{"formula": "Al2NP", "sg": "R3m", "case": "Ge substituting for P, under -1.5% of biaxial strain in the (0001) plane (on the ordered crystal's own axes), 1 in 7", "xc": "PBEsol", "unit-cell parameter a [Å]": 3.394, "lattice constant c [Å]": 17.83, "avg. dopant–NN distance (4 neighbors) [Å]": 2.366, "relative change in volume per atom [%]": 1.396}
{"formula": "BaAlSiH", "sg": "P3m1, #156", "case": "tin replacing aluminum, biaxially strained by +0.5% in the ordered crystal's own (0001) plane, 1 out of 9", "xc": "PBE", "unit-cell parameter a [Å]": 4.350, "lattice constant c [Å]": 5.227, "average nearest-neighbor distance at the doped site [Å]": 1.935, "relative change in volume per atom [%]": 0.795}
{"formula": "SnSi3Ge4", "sg": "C2", "case": "Ga substituting for Si (site 3 of 3), 1 in 12", "xc": "PBEsol", "unit-cell parameter a [Å]": 8.009, "b-axis length [Å]": 22.86, "lattice constant c [Å]": 5.665, "avg. dopant–NN distance (4 neighbors) [Å]": 2.441, "relative change in volume per atom [%]": 0.497}
{"formula": "Sc2Ge2S5", "case": "arsenic replacing sulfur (next to 6 Ge) in a sheet, As doping level: 20%", "xc": "PBEsol", "unit-cell parameter a [Å]": 3.697, "vertical height h between the lowest and highest atoms [Å]": 12.25, "avg. dopant–NN distance (6 neighbors) [Å]": 2.639, "change in the in-plane area per atom [%]": -1.529}